{"formula": "amorphous HfO2 between TiN(001) electrodes with 5.2 more O per nm²", "case": "O atom (bonded to 1 Al at 1.76 Å and 2 Hf at 2.03 to 2.08 Å; bonded to the added Al; 4.0 Å into the amorphous HfO2 from the electrode's outer plane) at Al on Hf's site (3.1 Å into the amorphous HfO2 from the electrode's outer plane) in a stack", "xc": "LAK ΔSCF on r2SCAN geometries", "remark": "atoms' shifts narrowly missed their lab check; one small model of the interface; the stack has a lower, rebuilt form; includes a wider rearrangement of the stack; the shift's zero is unsure by a few tenths of an eV", "O 1s core-level shift relative to the mean binding energy 3 to 5.5 Å from the metal in defect-free amorphous HfO2 [eV]": -0.37}
{"formula": "β-Si3N4(0001) with 6.0 NH2 and 6.0 NH per nm²", "case": "O atom (in O2; bonded to O, and to Si of the surface; accepting an H bond from N) of reacted O3 (split into O2 (on Si) and H2NO (with NH2 from the slab, with no bond to the surface)), coverage 0.67 per nm²", "xc": "PBEsol ΔSCF on r2SCAN+rVV10 geometries", "remark": "not checked against measurements; other products may be lower; less sure, as electrons probably drifted into a level that the hole pulls down", "O 1s core-level shift (CLS) from O bonded to O in the free O3 molecule [eV]": -4.94}
{"formula": "amorphous ZrO2 on amorphous Al2O3", "case": "O atom (bonded to 1 Al at 1.81 Å and 2 Zr at 2.12 to 2.14 Å; 0.1 Å into the amorphous Al2O3 from the interface) in a stack", "xc": "r2SCAN ΔSCF on HSE06 geometries", "remark": "atoms' shifts narrowly missed their lab check; one small model of the interface; includes this model's interface dipole", "O 1s XPS peak shift towards higher binding energy from the average position inside the amorphous ZrO2 [eV]": 0.18}
{"formula": "adsorbate-free Ir(111)", "case": "O atom (in O3Ru; bonded to Ru, and to Ir of the surface; one of 2 alike) of reacted RuO4 (split into O3Ru (on Ir) and O (on Ir)), coverage 0.98 × 10¹⁴ cm⁻²", "xc": "PBEsol ΔSCF on r2SCAN+rVV10 geometries", "remark": "not checked against measurements; other products may be lower", "O 1s core-electron binding energy shift (ΔCEBE) relative to O bound to Ru in an isolated RuO4 molecule once the adsorbate-free substrate's work function is added [eV]": -3.77}
{"formula": "HfO2 with an interfacial layer of SiO2 on Si0.75Ge0.25(001) strained to match silicon", "case": "mean line of the regular O atoms inside the amorphous SiO2 on the channel's lower face in a stack", "xc": "PBEsol ΔSCF on HSE06 geometries", "remark": "one small model of the interface; the alloy is an ordered stand-in; includes this model's interface dipole", "ΔBE(O 1s) vs. the interior mean of the a-SiO2 on the channel's top surface [eV]": 0.03}
{"formula": "low-density non-crystalline InGaZnO4 (mass density 5.53 g/cm³)", "case": "O atom (neighbours Ga at 1.81 Å (which has 4 O), Zn at 1.88 Å (4 O), Zn at 1.95 Å (4 O)), quenched sample no. 6, free of defects", "xc": "LAK ΔSCF on r2SCAN geometries", "remark": "not checked against measurements; a learned potential made the glass", "O 1s XPS binding energy shift vs. the mean over O atoms in the defect-free film [eV]": -0.39}
{"formula": "non-crystalline In–Ga–Zn oxide with [In]:[Ga]:[Zn] = 4:1:1", "case": "O atom (of a hydroxyl; neighbours In at 2.12 Å (which has 6 O), In at 2.27 Å (4 O), In at 2.48 Å (6 O); H at 0.987 Å; 0.99 Å from the defect) at interstitial H (charge -1; as a hydroxyl; nearest metals In at 2.3 Å, Zn at 2.4 Å, In at 2.5 Å, Zn at 2.5 Å and In at 2.7 Å)", "xc": "r2SCAN ΔSCF", "remark": "a learned potential made the glass; it may ionize in a larger cell; metals trap two of the electrons, and in HSE06 such forms are almost never as stable as charge +1; without the cell's charged background, about 0.2 eV higher per unit of positive charge", "O 1s XPS binding energy shift vs. the mean over O atoms in the defect-free film [eV]": 0.72}
{"formula": "wurtzite zinc monoxide", "case": "vacancy–S defect pair (Vac_O–S_O), charge +2, atom: O with 4 Zn at 1.90 to 2.07 Å, 3.2 Å from the defect", "xc": "r2SCAN ΔSCF", "remark": "such values missed their lab check", "O 1s BE shift vs. pristine crystal [eV]": 0.95, "O 1s BE shift due to initial-state effects, relative to the perfect lattice [eV]": 1.07, "core-hole screening component of the oxygen 1s XPS chemical shift vs. the defect-free crystal [eV]": -0.12}